According to LAK on r2SCAN geometries, an O atom (bonded to 2 In, 1 Ga and 1 Zn at 1.86 to 2.44 Å) in amorphous 1:1:2 indium-gallium-zinc oxide (quenched sample no. 7, free of defects) (remark: such values missed their lab check; a learned potential made the glass; the sign means little, as η is near 1) has a ¹⁷O quadrupolar coupling constant C_Q of 2.48 MHz.
At the r2SCAN with semicore states level, an O atom (bonded to 3 Ga at 1.89 to 1.90 Å) in amorphous 1:3:6 indium-gallium-zinc oxide (quenched sample no. 7, free of defects) (remark: such values missed their lab check; a learned potential made the glass) shows a ¹⁷O quadrupolar coupling constant C_Q of 6.13 MHz.
According to HSE06 on r2SCAN geometries, an O atom (bonded to 1 In and 2 Ga; 2.91 Å from the defect) at an O vacancy (charge +2; the missing O was bonded to 3 Ga; nearest metals Ga at 1.9 Å, Ga at 2.2 Å, Ga at 2.6 Å, In at 2.8 Å and Ga at 3.1 Å) in amorphous In-Ga oxide (In:Ga = 1:2) (remark: such values missed their lab check; a learned potential made the glass; includes a lasting rearrangement of the glass; the sign means little, as η is near 1) has a ¹⁷O quadrupolar coupling constant C_Q of -4.13 MHz.
At the DFT (r2SCAN) level, an O atom (bonded to 3 Ga and 1 Zn; 3.02 Å from the defect) at interstitial H (charge -1; as a hydroxyl; nearest metals Ga at 2.4 Å, Zn at 2.5 Å, Zn at 2.5 Å, Ga at 2.6 Å and Ga at 2.7 Å) in a-Ga-Zn-O (cation ratio Ga:Zn = 5:1) (remark: such values missed their lab check; a learned potential made the glass; metals trap two of the electrons; includes a lasting rearrangement of the glass) shows a ¹⁷O quadrupolar coupling constant C_Q of -3.09 MHz and an asymmetry parameter of the nuclear quadrupole interaction of 0.46.
At the LAK on r2SCAN geometries level, an O atom (bonded to 1 In and 3 Ga; 3.38 Å from the defect) at an O vacancy holding two H (charge 0; as two H on metals; the missing O was bonded to 3 In and 1 Ga; nearest metals In at 1.9 Å, In at 2.1 Å, Ga at 2.4 Å, In at 2.5 Å and In at 3.9 Å) in amorphous In-Ga oxide (In:Ga = 1:1) (remark: such values missed their lab check; a learned potential made the glass) shows a ¹⁷O quadrupolar coupling constant C_Q of 3.29 MHz.
According to HSE06 on r2SCAN geometries, an O atom (bonded to 3 Ga and 1 Zn; 3.48 Å from the defect) at an O vacancy with one H 2.0 Å away (charge -1; as H on metal; the missing O was bonded to 1 In and 2 Ga; the metals nearest to the vacant site are Ga at 1.5 Å, In at 1.6 Å, Ga at 2.3 Å, Ga at 3.3 Å and Zn at 3.6 Å) in amorphous 1:4:1 indium-gallium-zinc oxide (remark: such values missed their lab check; a learned potential made the glass; metals trap two of the electrons, and in HSE06 such forms are almost never as stable as charge +1) has a ¹⁷O quadrupolar coupling constant C_Q of 3.87 MHz.
At the DFT (r2SCAN) level, an O atom (bonded to 2 In and 1 Ga; 3.97 Å from the defect) at an O vacancy holding one H (charge -1; as H on metal; the missing O was bonded to 1 In and 2 Ga; nearest metals In at 1.9 Å, Ga at 2.0 Å, Ga at 2.8 Å, Ga at 3.5 Å and Ga at 3.6 Å) in a-In-Ga-O (cation ratio In:Ga = 1:5) (remark: such values missed their lab check; a learned potential made the glass; it may ionize in a larger cell; metals trap two of the electrons, and in HSE06 such forms are almost never as stable as charge +1) shows a ¹⁷O quadrupolar coupling constant C_Q of 5.64 MHz and an asymmetry parameter of the nuclear quadrupole interaction of 0.25.
At the r2SCAN with semicore states level, an O atom (bonded to 1 Ga and 2 Zn at 1.80 to 1.95 Å) in a-Ga-Zn-O (cation ratio Ga:Zn = 1:1) (quenched sample no. 4, free of defects) (remark: such values missed their lab check; a learned potential made the glass) shows a ¹⁷O quadrupolar coupling constant C_Q of 5.27 MHz.
At the LAK on r2SCAN geometries level, an O atom (bonded to 2 In and 1 Zn; 3.85 Å from the defect) at an O vacancy holding one H (charge -1; as H on metal; the missing O was bonded to 3 In and 1 Zn; nearest metals Zn at 1.7 Å, In at 1.9 Å, In at 2.7 Å, Zn at 3.1 Å and In at 3.2 Å) in amorphous In-Ga-Zn oxide (In:Ga:Zn = 5:1:6) (remark: such values missed their lab check; a learned potential made the glass; metals trap two of the electrons, and in HSE06 such forms are almost never as stable as charge +1) shows a ¹⁷O quadrupolar coupling constant C_Q of 4.25 MHz.
At the HSE06 on r2SCAN geometries level, an O atom (neighbours Zn at 2.00 Å (which has 4 O), In at 2.11 Å (5 O), In at 2.19 Å (6 O), In at 2.41 Å (5 O); 3.24 Å from the defect) at an O vacancy (charge 0; the missing O was bonded to 3 In; nearest metals In at 1.7 Å, In at 1.8 Å, In at 2.1 Å, In at 3.5 Å and In at 3.8 Å) in amorphous In-Zn oxide (In:Zn = 5:1) (remark: such values missed their lab check; a learned potential made the glass; it may ionize in a larger cell) shows a ¹⁷O quadrupolar coupling constant C_Q of 1.24 MHz and an asymmetry parameter of the nuclear quadrupole interaction of 0.36.
At the HSE06 on r2SCAN geometries level, an O atom (bonded to 2 In and 1 Ga; 3.21 Å from the defect) at an O vacancy with one H 4.2 Å away (charge -1; as H on metal; the missing O was bonded to 2 In and 1 Zn; the metals nearest to the vacant site are In at 1.6 Å, In at 1.8 Å, Zn at 2.2 Å, Zn at 2.6 Å and In at 3.4 Å) in reduced-density amorphous InGaZnO4 (ρ = 5.24 g cm⁻³) (remark: such values missed their lab check; a learned potential made the glass; metals trap two of the electrons, and in HSE06 such forms are almost never as stable as charge +1) shows a ¹⁷O quadrupolar coupling constant C_Q of 4.07 MHz.
According to HSE06 on r2SCAN geometries, an O atom (neighbours Ga at 1.90 Å (which has 4 O), In at 2.23 Å (5 O), In at 2.26 Å (6 O), In at 2.28 Å (6 O); 3.59 Å from the defect) at an O vacancy with one H 4.2 Å away (charge -1; as H on metal; the missing O was bonded to 1 In and 2 Ga; the metals nearest to the vacant site are Zn at 1.7 Å, In at 1.8 Å, In at 2.3 Å, In at 2.4 Å and Ga at 3.5 Å) in amorphous 4:1:1 indium-gallium-zinc oxide (remark: such values missed their lab check; a learned potential made the glass; metals trap two of the electrons, and in HSE06 such forms are almost never as stable as charge +1) has a ¹⁷O quadrupolar coupling constant C_Q of 2.21 MHz and an asymmetry parameter of the nuclear quadrupole interaction of 0.17.
According to r2SCAN with semicore states, an O atom (bonded to 1 In and 2 Ga at 1.83 to 2.24 Å) in amorphous In-Ga-Zn oxide (In:Ga:Zn = 1:2:1) (defect-free, quenched sample 8) (remark: such values missed their lab check; a learned potential made the glass) has a ¹⁷O quadrupolar coupling constant C_Q of 5.42 MHz.
At the HSE06 on r2SCAN geometries level, an O atom (bonded to 3 Ga; 3.17 Å from the defect) at an O vacancy (charge 0; the missing O was bonded to 2 Ga and 1 Zn; nearest metals Ga at 1.5 Å, Ga at 1.5 Å, Zn at 2.3 Å, Ga at 2.9 Å and Ga at 3.3 Å) in a-Ga-Zn-O (cation ratio Ga:Zn = 2:1) (remark: such values missed their lab check; a learned potential made the glass; the sign means little, as η is near 1) shows a ¹⁷O quadrupolar coupling constant C_Q of -4.25 MHz.
At the DFT (r2SCAN) level, an O atom (bonded to 3 Ga; 3.01 Å from the defect) at an O vacancy holding one H (charge +1; as H on metal; the missing O was bonded to 3 Ga; nearest metals Ga at 1.7 Å, Ga at 1.9 Å, Ga at 2.8 Å, Ga at 2.9 Å and Ga at 3.2 Å) in amorphous Ga2O3 (a-Ga2O3) (remark: such values missed their lab check; a learned potential made the glass) shows a ¹⁷O quadrupolar coupling constant C_Q of 5.60 MHz and an asymmetry parameter of the nuclear quadrupole interaction of 0.50.
According to DFT (r2SCAN), an O atom (bonded to 3 In and 1 Zn; 3.16 Å from the defect) at an O vacancy (charge +2; the missing O was bonded to 2 In and 1 Zn; nearest metals In at 2.4 Å, Zn at 2.5 Å, In at 2.6 Å, In at 3.3 Å and In at 3.6 Å) in amorphous 10:1:1 indium-gallium-zinc oxide (remark: such values missed their lab check; a learned potential made the glass; the structure isn't a minimum in HSE06; includes a lasting rearrangement of the glass) has a ¹⁷O quadrupolar coupling constant C_Q of -3.86 MHz and an asymmetry parameter of the nuclear quadrupole interaction of 0.42.
According to DFT (r2SCAN), an O atom (bonded to 2 In and 1 Ga; 3.02 Å from the defect) at an O vacancy holding one H (charge -1; as H on metal; the missing O was bonded to 1 In, 1 Ga and 1 Zn; nearest metals Ga at 1.8 Å, Zn at 1.9 Å, Zn at 2.5 Å, In at 2.7 Å and Ga at 3.6 Å) in amorphous 2:1:2 indium-gallium-zinc oxide (remark: such values missed their lab check; a learned potential made the glass; it may ionize in a larger cell; metals trap two of the electrons, and in HSE06 such forms are almost never as stable as charge +1) has a ¹⁷O quadrupolar coupling constant C_Q of 5.35 MHz and an asymmetry parameter of the nuclear quadrupole interaction of 0.22.
According to LAK on r2SCAN geometries, an O atom (bonded to 3 In; 3.55 Å from the defect) at an O vacancy (charge +2; the missing O was bonded to 3 In and 1 Ga; nearest metals In at 2.3 Å, Ga at 2.4 Å, In at 2.5 Å, In at 3.2 Å and Ga at 3.5 Å) in a-In-Ga-O (cation ratio In:Ga = 2:1) (remark: such values missed their lab check; a learned potential made the glass) has a ¹⁷O quadrupolar coupling constant C_Q of 4.92 MHz.
At the LAK on r2SCAN geometries level, an O atom (bonded to 4 In at 2.07 to 2.27 Å) in a-In-Zn-O (cation ratio In:Zn = 2:1) (quenched sample no. 3, free of defects) (remark: such values missed their lab check; a learned potential made the glass) shows a ¹⁷O quadrupolar coupling constant C_Q of -2.33 MHz.
At the HSE06 on r2SCAN geometries level, an O atom (bonded to 1 In, 1 Ga and 1 Zn; 3.57 Å from the defect) at an O vacancy holding one H (charge +1; as H on metal; the missing O was bonded to 1 In, 2 Ga and 1 Zn; nearest metals Ga at 1.8 Å, Zn at 2.2 Å, In at 2.4 Å, Ga at 3.1 Å and Zn at 3.5 Å) in amorphous 2:3:1 indium-gallium-zinc oxide (remark: such values missed their lab check; a learned potential made the glass; includes a lasting rearrangement of the glass) shows a ¹⁷O quadrupolar coupling constant C_Q of 4.17 MHz.
At the LAK on r2SCAN geometries level, an O atom (bonded to 2 In and 1 Zn at 1.91 to 2.13 Å) in a-In-Zn-O (cation ratio In:Zn = 1:5) (quenched sample no. 5, free of defects) (remark: such values missed their lab check; a learned potential made the glass) shows a ¹⁷O quadrupolar coupling constant C_Q of 4.04 MHz.
According to LAK on r2SCAN geometries, an O atom (bonded to 2 In and 2 Zn at 1.95 to 2.21 Å) in a-In-Zn-O (cation ratio In:Zn = 1:1) (quenched sample no. 7, free of defects) (remark: such values missed their lab check; a learned potential made the glass) has a ¹⁷O quadrupolar coupling constant C_Q of 2.87 MHz.
At the DFT (r2SCAN) level, an O atom (of a hydroxyl; neighbours Ga at 1.95 Å (which has 4 O), In at 2.20 Å (5 O), In at 2.35 Å (6 O); H at 0.990 Å; 0.99 Å from the defect) at interstitial H (charge +1; as a hydroxyl; nearest metals Ga at 2.4 Å, In at 2.5 Å, In at 2.8 Å, In at 2.9 Å and In at 3.0 Å) in amorphous In-Ga-Zn oxide (In:Ga:Zn = 3:2:1) (remark: such values missed their lab check; a learned potential made the glass; the sign means little, as η is near 1) shows a ¹⁷O quadrupolar coupling constant C_Q of -4.66 MHz and an asymmetry parameter of the nuclear quadrupole interaction of 0.87.
At the r2SCAN with semicore states level, an O atom (bonded to 1 In and 3 Zn at 1.97 to 2.22 Å) in amorphous In-Zn oxide (In:Zn = 1:3) (defect-free, quenched sample 6) (remark: such values missed their lab check; a learned potential made the glass) shows a ¹⁷O quadrupolar coupling constant C_Q of -2.82 MHz.
According to HSE06 on r2SCAN geometries, an O atom (bonded to 3 In; 3.51 Å from the defect) at an O vacancy holding one H (charge -1; as H on metal; the missing O was bonded to 3 In and 1 Zn; nearest metals In at 2.0 Å, In at 2.0 Å, Zn at 2.3 Å, In at 2.7 Å and Zn at 3.2 Å) in amorphous In-Ga-Zn oxide (In:Ga:Zn = 4:2:3) (remark: such values missed their lab check; a learned potential made the glass; it may ionize in a larger cell; metals trap two of the electrons, and in HSE06 such forms are almost never as stable as charge +1) has a ¹⁷O quadrupolar coupling constant C_Q of 4.27 MHz.
According to HSE06 on r2SCAN geometries, an O atom (bonded to 1 In and 4 Zn; 2.81 Å from the defect) at interstitial H (charge -1; as a hydroxyl; nearest metals Zn at 2.3 Å, Zn at 2.4 Å, Zn at 2.5 Å, Zn at 2.6 Å and In at 2.8 Å) in amorphous 2:1:3 indium-gallium-zinc oxide (remark: such values missed their lab check; a learned potential made the glass; metals trap two of the electrons, and in HSE06 such forms are almost never as stable as charge +1; includes a lasting rearrangement of the glass) has a ¹⁷O quadrupolar coupling constant C_Q of 3.20 MHz.
At the r2SCAN with semicore states level, an O atom (bonded to 4 Zn at 1.83 to 2.02 Å) in amorphous Ga-Zn oxide (Ga:Zn = 1:5) (defect-free, quenched sample 7) (remark: such values missed their lab check; a learned potential made the glass; the sign means little, as η is near 1) shows a ¹⁷O quadrupolar coupling constant C_Q of 1.63 MHz.
At the DFT (r2SCAN) level, an O atom (bonded to 3 In and 1 Ga; 2.51 Å from the defect) at interstitial H (charge -1; as a hydroxyl; nearest metals Ga at 2.4 Å, Ga at 2.4 Å, In at 3.0 Å, In at 3.0 Å and Zn at 3.3 Å) in amorphous 3:1:1 indium-gallium-zinc oxide (remark: such values missed their lab check; a learned potential made the glass; metals trap two of the electrons, and in HSE06 such forms are almost never as stable as charge +1; includes a lasting rearrangement of the glass) shows a ¹⁷O quadrupolar coupling constant C_Q of -2.74 MHz and an asymmetry parameter of the nuclear quadrupole interaction of 0.86.
At the HSE06 on r2SCAN geometries level, an O atom (bonded to 2 In and 2 Zn; 2.92 Å from the defect) (the higher in coupling of 2 such) at an O vacancy (charge +2; the missing O was bonded to 2 In and 2 Zn; nearest metals Zn at 2.3 Å, Zn at 2.3 Å, In at 2.7 Å, In at 3.0 Å and Zn at 3.0 Å) in amorphous In-Zn oxide (In:Zn = 1:2) (remark: such values missed their lab check; a learned potential made the glass; the sign means little, as η is near 1) shows a ¹⁷O quadrupolar coupling constant C_Q of 1.16 MHz.
According to LAK on r2SCAN geometries, an O atom (bonded to 2 In and 1 Zn; 2.95 Å from the defect) at an O vacancy (charge +2; the missing O was bonded to 1 In and 3 Zn; nearest metals Zn at 2.2 Å, In at 2.2 Å, Zn at 2.3 Å, Zn at 2.3 Å and In at 2.8 Å) in amorphous 5:1:3 indium-gallium-zinc oxide (remark: such values missed their lab check; a learned potential made the glass) has a ¹⁷O quadrupolar coupling constant C_Q of 4.20 MHz.
At the HSE06 on r2SCAN geometries level, an O atom (neighbours Zn at 1.94 Å (which has 5 O), Ga at 1.96 Å (3 O), Zn at 2.02 Å (4 O), Zn at 2.13 Å (4 O); 2.02 Å from the defect) at an O vacancy holding one H (charge -1; as H on metal; the missing O was bonded to 1 Ga and 2 Zn; nearest metals Zn at 1.3 Å, Zn at 2.0 Å, Ga at 2.7 Å, Ga at 3.2 Å and Ga at 3.4 Å) in a-Ga-Zn-O (cation ratio Ga:Zn = 1:2) (remark: such values missed their lab check; a learned potential made the glass; metals trap two of the electrons, and in HSE06 such forms are almost never as stable as charge +1) shows a ¹⁷O quadrupolar coupling constant C_Q of 1.58 MHz and an asymmetry parameter of the nuclear quadrupole interaction of 0.28.
At the DFT (r2SCAN) level, an O atom (bonded to 1 In, 1 Ga and 1 Zn; 2.22 Å from the defect) at interstitial H (charge -1; as a hydroxyl; nearest metals Ga at 2.4 Å, Ga at 2.7 Å, Ga at 2.7 Å, Zn at 2.7 Å and Zn at 2.7 Å) in amorphous In-Ga-Zn oxide (In:Ga:Zn = 1:3:2) (remark: such values missed their lab check; a learned potential made the glass; metals trap two of the electrons, and in HSE06 such forms are almost never as stable as charge +1; includes a lasting rearrangement of the glass; the sign means little, as η is near 1) shows a ¹⁷O quadrupolar coupling constant C_Q of -3.53 MHz and an asymmetry parameter of the nuclear quadrupole interaction of 0.95.